Simulation summary

Task: estimate the r2SCAN+rVV10 result for a (102̄)-oriented surface of Sb₃AsTe₆ (P2₁/m) (Te-terminated, with Te and Te beneath).
Answer: directionally averaged tensile surface stress 0.1 N/m

Q: What does r2SCAN give for a (010)-oriented surface of Y₂Cu(SO₄)₂(TeO₃)₂ (P1̄) (O-terminated, with O and Te beneath)?
A: The directionally averaged tensile surface stress is 0.1 N/m.

Q: What does r2SCAN give for a (110)-oriented surface of YZr₄N₄ (I4/m) (terminated by half a layer of Y, with ZrN beneath)?
A: The directionally averaged tensile surface stress is 2.1 N/m.

Task: estimate the r2SCAN result for a (001)-oriented surface of V₅Mo₂ (C2/m) (terminated by half a layer of V, with V, Mo, V, V and Mo beneath).
Answer: directionally averaged tensile surface stress 2.1 N/m

Q: What does r2SCAN give for a (110)-oriented surface of Sr₇In₃O₂ (Cmmm) (terminated by half a layer of Sr, with SrO, Sr and In beneath)?
A: The directionally averaged tensile surface stress is 0.8 N/m.

Q: What does r2SCAN give for the (110) surface of NiPtSb4 (P2/m) (ending in 2 Sb over NiPt)?
A: The directionally averaged tensile surface stress is 0.1 N/m.

Q: What does r2SCAN give for a (010)-oriented surface of Eu₂PdH₄ (Pnma) (H-terminated, with Eu₂PdH₂ beneath)?
A: The directionally averaged tensile surface stress is 0.9 N/m.

Task: estimate the r2SCAN result for a (0001)-oriented surface of Sc₂C (P3̄m1) (Sc-terminated, with C beneath).
Answer: directionally averaged tensile surface stress -0.7 N/m

Task: estimate the r2SCAN result for a (001)-oriented surface of MnCo₂Ga₃ (P4/mmm) (terminated by half a layer of Mn, with Ga beneath).
Answer: directionally averaged tensile surface stress -0.5 N/m

Task: estimate the r2SCAN+rVV10 result for the (100) surface of Zn2Sn2Sb3As (C2) (ending in half a plane of Sb over ZnSn).
Answer: directionally averaged tensile surface stress 0.9 N/m

Task: estimate the r2SCAN+rVV10 result for the (10-11) surface of SrAg2Te2 (P-3m1) (ending in Ag over Te).
Answer: directionally averaged tensile surface stress 0.4 N/m

Q: What does r2SCAN give for the (001) surface of Sc5S6 (C2/m) (ending in half a plane of Sc over 3 S)?
A: The directionally averaged tensile surface stress is -0.4 N/m.

Task: estimate the r2SCAN+rVV10 result for a (111)-oriented surface of NaCl-type ScBi (terminated by half a layer of Sc, with Bi beneath).
Answer: directionally averaged tensile surface stress -0.9 N/m

Task: estimate the r2SCAN result for a (111)-oriented surface of ThIn₃ (Pm3̄m) (ThIn₃-terminated, with ThIn₃ beneath).
Answer: directionally averaged tensile surface stress 1.4 N/m

Q: What does r2SCAN+rVV10 give for a (110)-oriented surface of chalcopyrite CuInTe₂ (Te-terminated, with CuIn beneath)?
A: The directionally averaged tensile surface stress is 0.3 N/m.

Task: estimate the r2SCAN result for a (100)-oriented surface of ZrPtGe (Pnma) (Zr-terminated, with Pt beneath).
Answer: directionally averaged tensile surface stress -1.8 N/m